Calculated properties

Task: estimate the r²SCAN+rVV10 result for a gain peak (mostly the Si-H stretch of SiH3 bonded to Sn) in the infrared difference spectrum (after less before, reacting groups only, field normal to the surface, 20 cm-1 line width) of the step SiH4(g) → SiH3* + H* (at the two atoms of one dimer (bare Si and bare Sn)) on bare silicon (001) surface with a 2×1 reconstruction (simulation cell of 2.4 nm²) (remark: not checked against measurements; this method's intensities are noisy on Si and Ge, and weak ones by twofold or more; the product may have lower forms).
Answer: infrared intensity gained (per cell, as that of one line of the same height) 29 km/mol

Q: What does r²SCAN+rVV10 give for a gain peak (mostly the Si-O stretch of O bonded to Hf and Si) in the infrared difference spectrum (after less before, reacting groups only, field normal to the surface, 20 cm-1 line width) of the step O-H* + (O)2HfCl2* → (O)3HfCl* + HCl (earlier: HfCl4 binds at O-H and loses Cl as HCl, then the grafted group loses Cl as HCl to another O-H) on amorphous SiO2 with 4.1 OH per nm² (1.5 nm² cell) (remark: not checked against measurements; one small patch, and a learned potential made the glass; the product may have lower forms)?
A: The infrared intensity gained (per cell, as that of one line of the same height) is 370 km/mol.

Q: What does r²SCAN+rVV10 give for a gain peak (mostly the scissor of NH2 bonded to Si) in the infrared difference spectrum (after less before, reacting groups only, field normal to the surface, 20 cm-1 line width) of the step N-H* + SiMe3Cl → N-SiMe2Cl* + CH4 on β-Si3N4(0001) (NH2: 6.0 nm⁻², NH: 6.0 nm⁻²) (simulation cell of 1.5 nm²) (remark: not checked against measurements; the product may have lower forms)?
A: The infrared intensity gained (per cell, as that of one line of the same height) is 5.9 km/mol.